Computed values

Compound & Case & Method & Remark & Valence band maximum relative to the vacuum above (at 0.95 of the way from Γ to K) [eV] & Share of the valence band maximum on layer 1 from the bottom [%] & Share of the valence band maximum on layer 2 from the bottom [%] & Share of the valence band maximum on layer 3 from the bottom [%] & Share of the valence band maximum on layer 4 from the bottom [%] & Share of the valence band maximum on layer 5 from the bottom [%] \\
\hline
5-layer stack of BN in Ab Ca Ac Ba Ab stacking & stacking listed bottom to top, anions in uppercase & rev-vdW-DF2 with spin-orbit coupling & not checked against measurements & -6.040 & 0.00 & 0.00 & 0.00 & 36 & 63 \\